Simulation summary

Crystal & Symmetry & Functional & Result \\
\hline
Nb5Au4Si4 & No. 87 & DFT-r2SCAN & ε2^inter(3 eV) 16; ε2^inter(5 eV) 13 \\
Ti5MoIr6 & Immm & DFT-r2SCAN & ε2^inter(0.5 eV) 25; ε2^inter(0.75 eV) 21; ε2^inter(1 eV) 20; ε2^inter(1.25 eV) 24; ε2^inter(1.5 eV) 36; ε2^inter(2 eV) 37 \\
SrAuGa & No. 194 & DFT-r2SCAN & ε2^inter(0.5 eV) 47; ε2^inter(0.75 eV) 17; ε2^inter(1 eV) 8.5; ε2^inter(1.25 eV) 11; ε2^inter(1.5 eV) 15; ε2^inter(2 eV) 11 \\
Ti4BN2 & No. 63 & DFT-r2SCAN & ε2^inter(0.5 eV) 48; ε2^inter(0.75 eV) 47; ε2^inter(1 eV) 41; ε2^inter(1.25 eV) 32; ε2^inter(1.5 eV) 22; ε2^inter(2 eV) 16 \\
Co2AsTe2 & No. 194 & r²SCAN+rVV10 & ε2^inter(3 eV) 14; ε2^inter(5 eV) 8.9 \\
Y5GeTe5 & No. 12 & r²SCAN+rVV10 & ε2^inter(3 eV) 8.5; ε2^inter(5 eV) 8.5 \\
Nb12Sn3Te & No. 47 & DFT-r2SCAN & ε2^inter(0.5 eV) 79; ε2^inter(0.75 eV) 53; ε2^inter(1 eV) 41; ε2^inter(1.25 eV) 39; ε2^inter(1.5 eV) 36; ε2^inter(2 eV) 27 \\
ScPd4In & No. 12 & DFT-r2SCAN & ε2^inter(0.5 eV) 31; ε2^inter(0.75 eV) 45; ε2^inter(1 eV) 33; ε2^inter(1.25 eV) 28; ε2^inter(1.5 eV) 27; ε2^inter(2 eV) 19 \\
Y2CuAu4Ga3 & No. 115 & DFT-r2SCAN & ε2^inter(0.5 eV) 87; ε2^inter(0.75 eV) 47; ε2^inter(1 eV) 32; ε2^inter(1.25 eV) 23; ε2^inter(1.5 eV) 19; ε2^inter(2 eV) 9.1 \\
Ca3Al3P & No. 11 & DFT-r2SCAN & ε2^inter(0.5 eV) 36; ε2^inter(0.75 eV) 11; ε2^inter(1 eV) 8.0; ε2^inter(1.25 eV) 11; ε2^inter(1.5 eV) 11; ε2^inter(2 eV) 21 \\
La2MgRh3Sn4 & No. 115 & DFT-r2SCAN & ε2^inter(0.5 eV) 71; ε2^inter(0.75 eV) 39; ε2^inter(1 eV) 30; ε2^inter(1.25 eV) 19; ε2^inter(1.5 eV) 14; ε2^inter(2 eV) 12 \\
La3Mg3PdAu2 & No. 189 & DFT-r2SCAN & ε2^inter(3 eV) 6.6; ε2^inter(5 eV) 6.5 \\
NaRh6Si4 & No. 187 & DFT-r2SCAN & ε2^inter(0.5 eV) 43; ε2^inter(0.75 eV) 36; ε2^inter(1 eV) 34; ε2^inter(1.25 eV) 27; ε2^inter(1.5 eV) 24; ε2^inter(2 eV) 18 \\
Ca8Ag2Bi & No. 12 & DFT-r2SCAN & ε2^inter(0.5 eV) 62; ε2^inter(0.75 eV) 44; ε2^inter(1 eV) 30; ε2^inter(1.25 eV) 23; ε2^inter(1.5 eV) 16; ε2^inter(2 eV) 8.2 \\
Sc4MgAgIn2 & No. 166 & DFT-r2SCAN & ε2^inter(0.5 eV) 41; ε2^inter(0.75 eV) 32; ε2^inter(1 eV) 28; ε2^inter(1.25 eV) 27; ε2^inter(1.5 eV) 26; ε2^inter(2 eV) 17 \\
NiRh2InC & No. 123 & DFT-r2SCAN & ε2^inter(0.5 eV) 31; ε2^inter(0.75 eV) 34; ε2^inter(1 eV) 33; ε2^inter(1.25 eV) 24; ε2^inter(1.5 eV) 23; ε2^inter(2 eV) 14 \\
PtInGa4 & P21/m & DFT-r2SCAN & ε2^inter(3 eV) 14; ε2^inter(5 eV) 5.6 \\
Sc2FeZn3 & No. 166 & DFT-r2SCAN & ε2^inter(3 eV) 10; ε2^inter(5 eV) 7.2 \\
Ni5GeSe2 & No. 139 & r²SCAN+rVV10 & ε2^inter(3 eV) 5.9; ε2^inter(5 eV) 6.2 \\
La2Ir4CuAs3 & No. 115 & DFT-r2SCAN & ε2^inter(0.5 eV) 18; ε2^inter(0.75 eV) 20; ε2^inter(1 eV) 26; ε2^inter(1.25 eV) 26; ε2^inter(1.5 eV) 24; ε2^inter(2 eV) 20 \\
LaNiIrGe2 & I-4m2 & DFT-r2SCAN & ε2^inter(0.5 eV) 46; ε2^inter(0.75 eV) 35; ε2^inter(1 eV) 25; ε2^inter(1.25 eV) 18; ε2^inter(1.5 eV) 13; ε2^inter(2 eV) 15 \\
CaY2In3 & P4/mmm & DFT-r2SCAN & ε2^inter(3 eV) 10; ε2^inter(5 eV) 5.4 \\
Mg3Rh2Cu & No. 123 & DFT-r2SCAN & ε2^inter(3 eV) 8.4; ε2^inter(5 eV) 4.7 \\
NiB (nickel monoboride) & No. 62 & DFT-r2SCAN & ε2^inter(0.5 eV) 51; ε2^inter(0.75 eV) 35; ε2^inter(1 eV) 23; ε2^inter(1.25 eV) 20; ε2^inter(1.5 eV) 17; ε2^inter(2 eV) 17 \\
Mg3Ag4Ge & No. 139 & DFT-r2SCAN & ε2^inter(3 eV) 11; ε2^inter(5 eV) 2.7 \\
Y2Sc3Se6 & C2/m & DFT-r2SCAN & ε2^inter(0.5 eV) 9.2; ε2^inter(0.75 eV) 18; ε2^inter(1 eV) 6.4; ε2^inter(1.25 eV) 3.0; ε2^inter(1.5 eV) 2.3; ε2^inter(2 eV) 1.4 \\
Pt9CuAl2 & P4/mmm & DFT-r2SCAN & ε2^inter(0.5 eV) 71; ε2^inter(0.75 eV) 46; ε2^inter(1 eV) 39; ε2^inter(1.25 eV) 27; ε2^inter(1.5 eV) 25; ε2^inter(2 eV) 35 \\
Pt5B2 & C2/c & DFT-r2SCAN & ε2^inter(0.5 eV) 54; ε2^inter(0.75 eV) 40; ε2^inter(1 eV) 32; ε2^inter(1.25 eV) 23; ε2^inter(1.5 eV) 20; ε2^inter(2 eV) 16 \\
NbW2Mo & Fm-3m & DFT-r2SCAN & ε2^inter(0.5 eV) 42; ε2^inter(0.75 eV) 34; ε2^inter(1 eV) 36; ε2^inter(1.25 eV) 33; ε2^inter(1.5 eV) 31; ε2^inter(2 eV) 24 \\
Ta12Sn3Bi & No. 47 & DFT-r2SCAN & ε2^inter(3 eV) 18; ε2^inter(5 eV) 13 \\
Hf3NbC2As2 & P3m1 & DFT-r2SCAN & ε2^inter(3 eV) 12; ε2^inter(5 eV) 10 \\
Sc4Pt3Cu & No. 166 & DFT-r2SCAN & ε2^inter(0.5 eV) 107; ε2^inter(0.75 eV) 50; ε2^inter(1 eV) 21; ε2^inter(1.25 eV) 11; ε2^inter(1.5 eV) 7.8; ε2^inter(2 eV) 5.9 \\